PBEsol+SOC gives the (10-10) surface of Fe3Sn in P63/mmc (4.6 Å film) a density of states within about 0.2 eV of the Fermi energy of 0.902 states/eV per atom, a highest spin magnetic moment among all atomic sites of 2.482 μB and a largest magnitude of the atomic orbital moment μ_L of 0.073 μB.
DFT-r2SCAN gives a (010) film of Fe2CoPt3 (about 11 Å thick ({110} on the underlying tetragonal axes), with Mn for the outermost Fe) a density of states within about 0.2 eV of the Fermi energy of 0.560 states/eV per atom, a spin polarisation near the Fermi level of -47.00 % and a highest spin magnetic moment among all atomic sites of 4.359 μB.
BEEF-vdW predicts that Ir2NiGe4 in C2/m has a density of states within about 0.2 eV of the Fermi energy of 0.352 states/eV per atom.
DFT-r2SCAN gives the (101̄0) surface of scandium rhodium arsenide Sc₆RhAs₂ in P6̄2m (t_film = 6.3 Å) a density of states within about 0.2 eV of the Fermi energy of 0.953 states/eV per atom.
DFT-r2SCAN gives the (010) surface of zirconium molybdenum nitride ZrMoN₂ in Pnma (t_film = 7.6 Å) a density of states within about 0.2 eV of the Fermi energy of 0.398 states/eV per atom.
r2SCAN+SOC predicts that the (100) surface of CuAuSn in I4/mmm (6.1 Å film) (remark: doubtful) has a density of states within about 0.2 eV of the Fermi energy of 0.355 states/eV per atom.
PBEsol+SOC predicts that CrB-type MnB has a density of states within about 0.2 eV of the Fermi energy of 0.542 states/eV per atom, a highest spin magnetic moment among all atomic sites of 1.830 μB and a largest magnitude of the atomic orbital moment μ_L of 0.013 μB.
DFT-r2SCAN predicts that the (101) surface of NiSe in P42/mnm (9.3 Å film) has a density of states within about 0.2 eV of the Fermi energy of 0.806 states/eV per atom.
DFT-HSE06 gives the (101̄0) surface of Co-Pd compound Co₂Pd in P6̄2m (t_film = 15.5 Å) (remark: doubtful: the cells may be in different spin or electronic states, so their differences needn't come from the stated change) a density of states within about 0.2 eV of the Fermi energy of 0.246 states/eV per atom, a spin polarisation near the Fermi level of -16.03 % and a highest spin magnetic moment among all atomic sites of 2.284 μB.
DFT-HSE06 predicts that the (0001) surface of Ru-Rh compound Ru₄Rh₃ in P6₃/m (t_film = 8.5 Å) has a density of states within about 0.2 eV of the Fermi energy of 0.862 states/eV per atom.
vdW-DF predicts that the (110) surface of Hf-Au-Ag compound HfAuAg in P4/mmm (t_film = 7.5 Å) has a density of states within about 0.2 eV of the Fermi energy of 0.677 states/eV per atom.
DFT-PBEsol predicts that FeCoPI in Pmm2 has a density of states within about 0.2 eV of the Fermi energy of 0.601 states/eV per atom and an average electron speed at the Fermi level of 2.782 10⁵ m/s.
DFT-HSE06 predicts that the (110) surface of Co-Ga-Al compound Co₅GaAl₄ in P4/mmm (t_film = 8.0 Å) has a density of states within about 0.2 eV of the Fermi energy of 0.324 states/eV per atom.
r2SCAN+SOC gives the (110) surface of LiBi in P4/mmm (16.5 Å film) a density of states within about 0.2 eV of the Fermi energy of 0.292 states/eV per atom.
BEEF-vdW gives the (100) surface of SrAg5In in I-4m2 (10.8 Å film) (remark: doubtful) a density of states within about 0.2 eV of the Fermi energy of 0.357 states/eV per atom.
DFT-r2SCAN predicts that the (0001) surface of Mg-Sc-Ag compound Mg₂Sc₂Ag₃ in R3̄m (t_film = 21.3 Å) has a density of states within about 0.2 eV of the Fermi energy of 0.609 states/eV per atom.
DFT-PBEsol gives the (001) surface of Fe-Co-Ni compound FeCo₄Ni₈ in C2/m (t_film = 10.1 Å) a density of states within about 0.2 eV of the Fermi energy of 1.269 states/eV per atom, a spin polarisation near the Fermi level of -72.56 % and a highest spin magnetic moment among all atomic sites of 2.610 μB.
HSE06+D3(BJ) gives a 2D sheet of vanadium molybdenum sulfide V₂MoS₆ in C2/m (2 layers thick) (remark: doubtful) a density of states within about 0.2 eV of the Fermi energy of 0.209 states/eV per atom.
DFT-HSE06 predicts that a slab model of the (001) surface of niobium germanide NbGe (thickness ≈ 10 Å, Ti substituted for the outermost Nb) has a density of states within about 0.2 eV of the Fermi energy of 0.400 states/eV per atom.
DFT-PBEsol gives the (100) surface of Ti-Ta-W compound TiTa₂W₈ in C2/m (t_film = 15.6 Å) a density of states within about 0.2 eV of the Fermi energy of 0.725 states/eV per atom.
DFT-r2SCAN gives the (100) surface of Pt5NiGeSi2 in I-4m2 (7.8 Å film) (remark: doubtful) a density of states within about 0.2 eV of the Fermi energy of 0.410 states/eV per atom.
DFT-r2SCAN predicts that the (100) surface of W-Co-Ni compound WCo₂Ni in I4/mmm (t_film = 7.2 Å) has a density of states within about 0.2 eV of the Fermi energy of 1.375 states/eV per atom.
r2SCAN+SOC predicts that the Sc-Ir-Ga compound ScIrGa₂ in P2₁/m has a density of states within about 0.2 eV of the Fermi energy of 0.527 states/eV per atom.
DFT-r2SCAN gives the (0001) surface of Mg-Ga compound Mg₂Ga in P6₃/mmc (t_film = 7.2 Å) (remark: doubtful) a density of states within about 0.2 eV of the Fermi energy of 0.467 states/eV per atom.
DFT-HSE06 gives the (110) surface of Y-Cu-Ga compound Y₂Cu₂Ga in Cmmm (t_film = 3.9 Å) a density of states within about 0.2 eV of the Fermi energy of 0.464 states/eV per atom.
DFT-r2SCAN predicts that the (001) surface of Pt-Cu compound Pt₂Cu in Pnma (t_film = 4.1 Å) has a density of states within about 0.2 eV of the Fermi energy of 1.240 states/eV per atom.
r2SCAN+D3(BJ)-ATM predicts that the (100) surface of HfRuSi in Pnma (15.9 Å film) has a density of states within about 0.2 eV of the Fermi energy of 0.517 states/eV per atom.
DFT-PBEsol predicts that the (001) surface of Ru-Ir compound RuIr in Pmma (t_film = 9.4 Å) has a density of states within about 0.2 eV of the Fermi energy of 1.506 states/eV per atom.
optB86b-vdW gives the titanium tantalum silicide Ti₂TaSi₆ in C222 a density of states within about 0.2 eV of the Fermi energy of 0.300 states/eV per atom.
DFT-r2SCAN gives the (010) surface of lanthanum cobalt platinum germanide La₂CoPtGe₄ in Amm2 (t_film = 6.4 Å) a density of states within about 0.2 eV of the Fermi energy of 0.949 states/eV per atom.
vdW-DF-cx gives the (100) surface of calcium scandium antimonide CaScSb in I4/mmm (t_film = 4.5 Å) a density of states within about 0.2 eV of the Fermi energy of 2.053 states/eV per atom.
DFT (LDA) gives Ti₂NAs in R3m a density of states within about 0.2 eV of the Fermi energy of 0.199 states/eV per atom and an average electron speed at the Fermi level of 3.662 10⁵ m/s.